Formula	Symmetry	Theory	Formation energy per atom [eV/atom]
Ru3Co2Al5	P2/m, no. 10	HSE06	-0.70
KRbCdZn2Se4	Cm, no. 8	SevenNet-l3i5+D3(BJ) (machine-learned potential)	-0.88